Task: estimate the DFT-PBEsol result for La3Zn4Si2 (P-62m) (on the lattice of Sc3Zn4Si2).
Answer: c<sub>33</sub> 294.2 GPa, c<sub>44</sub> 116.9 GPa, ν<sub>H</sub> 0.353, longitudinal acoustic velocity (polycrystalline average) 5.534 km s⁻¹, polycrystalline shear wave velocity 2.636 km s⁻¹ and Debye temperature (elastic) 350.0 K

Q: What does HSE06+D3 give for IrTeF (P3m1)?
A: The c<sub>33</sub> is 33.97 GPa, the c<sub>44</sub> is 15.83 GPa and the ν<sub>H</sub> is 0.270.

Q: What does DFT-PBEsol give for Zr4MoGa (P4/mcc)?
A: The c<sub>33</sub> is 171.2 GPa, the c<sub>44</sub> is 45.41 GPa, the ν<sub>H</sub> is 0.367, the longitudinal acoustic velocity (polycrystalline average) is 4.804 km s⁻¹, the polycrystalline shear wave velocity is 2.204 km s⁻¹ and the Debye temperature (elastic) is 272.3 K.

Task: estimate the DFT-PBEsol result for indium gallium arsenide (In<sub>6</sub>GaAs<sub>7</sub>) (R3) (on the lattice of In6GaP7).
Answer: c<sub>33</sub> 143.9 GPa, c<sub>44</sub> 24.05 GPa, ν<sub>H</sub> 0.364, longitudinal acoustic velocity (polycrystalline average) 4.559 km s⁻¹, polycrystalline shear wave velocity 2.110 km s⁻¹ and Debye temperature (elastic) 243.5 K